DFT results

Formula; Case; Theory; Remark; Ea for domain-wall motion past the defect (overall, easy direction) [eV]; Overall energy barrier for the domain wall to pass the defect, harder direction [eV]
polar orthorhombic Pca2₁ Hf₀.₅Zr₀.₅O₂ with Al on an Hf site paired with a vacant O site at the 180° domain wall on (010); with the tetragonal pattern reversed and the polar layers in register, which is locally Pbca, cations ordered in planes that alternate along c, charge +1, defect at (0, 0, 0) and (0.25, -0.25, -0.25) of the non-polar parent's cell, 3-fold O site, one defect per 53 Å² of wall, wall moving with oxygen crossing the cation plane; PBEsol on r2SCAN+rVV10 geometries; "not checked against measurements; a well on the path isn't counted; uncorrected for its images' field, which can attract the wall"; 0.909; 1.599